Simulation summary

| compound | space group | method | remark | result |
|---|---|---|---|---|
| Cd2ZnTe3 | Cc | r²SCAN | signs depend on the cell's orientation | d33 (SHG) 72.8 pm/V; d11 (SHG) -53.3 pm/V; d12 (SHG) 52.4 pm/V; d32 (SHG) -37.3 pm/V; d31 (SHG) -36.8 pm/V; d13 (SHG) 0.81 pm/V |
| MgZnO2 | P3m1 | r²SCAN | signs depend on the cell's orientation | d33 (SHG) -2.65 pm/V; d22 (SHG) -1.96 pm/V; d31 (SHG) 1.48 pm/V |